Calculated properties

Ti₃ZrNb₂N₆ (P3m1, trigonal), at 8 GPa by WC → density of states within about 0.4 eV of the Fermi energy 0.414 states/eV per atom
CoAg₂Al₂ (R3̄m, rhombohedral), spins ferromagnetic by DFT-LDA → density of states within about 0.4 eV of the Fermi energy 0.558 states/eV per atom, degree of spin polarisation around E_F -13.72 %, largest on-site spin moment 0.417 Bohr magnetons
Hf₂W₂AlC₃ (P3̄m1, trigonal), -3% biaxial strain in the (0001) plane by DFT (r2SCAN) → density of states within about 0.4 eV of the Fermi energy 0.345 states/eV per atom, total energy per atom referenced to zero strain 36.31 meV atom⁻¹, ⟨σ_∥⟩ (tension positive) -15.15 GPa
AgCu₂Sb (P3m1, trigonal) by PW91 → density of states within about 0.4 eV of the Fermi energy 0.341 states/eV per atom
MnPt2Ni9 (Cmmm) by DFT-LDA → density of states within about 0.4 eV of the Fermi energy 1.517 states/eV per atom, degree of spin polarisation around E_F -28.27 %, largest on-site spin moment 3.084 Bohr magnetons
PtPdSi₂ (Pmc2₁, orthorhombic) by DFT-LDA → density of states within about 0.4 eV of the Fermi energy 0.249 states/eV per atom, relative energy vs. P21/m ordering 12.16 meV atom⁻¹
AgGaSeTe (P3m1), on the lattice of InGaSeTe by PBE+D3(BJ) → density of states within about 0.4 eV of the Fermi energy 0.617 states/eV per atom
Pd2Se3S (P21), +1% uniaxial strain along [010] by DFT-LDA (remark: doubtful) → density of states within about 0.4 eV of the Fermi energy 0.274 states/eV per atom
Pb5Si3C4 (Pm) by PBE+rVV10L → density of states within about 0.4 eV of the Fermi energy 0.293 states/eV per atom
ferroferric oxide (F4̄3m, cubic) by AM05 → density of states within about 0.4 eV of the Fermi energy 0.807 states/eV per atom, degree of spin polarisation around E_F -30.03 %, largest on-site spin moment 3.758 Bohr magnetons; vs experimental value: Fe3O4 (Fd-3m): ordered moment 3.7 μB (powder, for Fe, 298 K, B (octahedral) site, room temperature uncertain)
Mo2Re2S7Se (P3m1) by r2SCAN+rVV10 → density of states within about 0.4 eV of the Fermi energy 0.393 states/eV per atom
Ga₂NAs (Cm, monoclinic), -0.5% biaxial strain in the (001) plane by DFT (r2SCAN) → density of states within about 0.4 eV of the Fermi energy 0.056 states/eV per atom, total energy per atom referenced to zero strain 0.523 meV atom⁻¹, ⟨σ_∥⟩ (tension positive) -0.964 GPa
SnTi₂MoS₈ (P3m1, trigonal) by optB88-vdW → density of states within about 0.4 eV of the Fermi energy 0.286 states/eV per atom
TaNb3O8 (Pmmm) by DFT (PBE) → density of states within about 0.4 eV of the Fermi energy 0.464 states/eV per atom
Si₆C₄SnGe (P1, triclinic), -0.5% biaxial strain in the (001) plane by DFT (r2SCAN) → density of states within about 0.4 eV of the Fermi energy 0.183 states/eV per atom, total energy per atom referenced to zero strain 0.566 meV atom⁻¹, ⟨σ_∥⟩ (tension positive) -1.299 GPa
GaMn (P4/mmm, tetragonal), on the lattice of NiMn by DFT (PBEsol) → density of states within about 0.4 eV of the Fermi energy 1.233 states/eV per atom, largest on-site spin moment 1.060 Bohr magnetons
Co₃PtNi₈ (C2/m, monoclinic) by DFT (PBEsol) → density of states within about 0.4 eV of the Fermi energy 1.367 states/eV per atom, degree of spin polarisation around E_F -68.87 %, largest on-site spin moment 1.743 Bohr magnetons
ordered WGe₀.₅Si₁.₅ (Pm, monoclinic), +3% uniaxial strain along [001], other dimensions held by DFT (r2SCAN) → density of states within about 0.4 eV of the Fermi energy 0.132 states/eV per atom, total energy per atom referenced to zero strain 17.16 meV atom⁻¹, longitudinal stress in uniaxial tension (+) or compression (−) 12.77 GPa
Pt₂AlCu₉ (P4/mmm, tetragonal) by DFT (PBEsol) → density of states within about 0.4 eV of the Fermi energy 0.314 states/eV per atom
TiB (P4/mmm) by DFT (PBE) → density of states within about 0.4 eV of the Fermi energy 0.570 states/eV per atom
pyrite iridium oxide by PW91 (remark: doubtful) → density of states within about 0.4 eV of the Fermi energy 0.629 states/eV per atom
ordered PtS₀.₇₅Se₁.₂₅ (P3m1, trigonal) by DFT (PBEsol) → density of states within about 0.4 eV of the Fermi energy 0.227 states/eV per atom
WHf2SiO8 (Pm), at 1.5 GPa by vdW-DF-C09 → density of states within about 0.4 eV of the Fermi energy 0.236 states/eV per atom
TiV₂MoN₄ (P3m1, trigonal), P3m1 order with 9% unlike pairs by DFT (PBEsol) → density of states within about 0.4 eV of the Fermi energy 0.394 states/eV per atom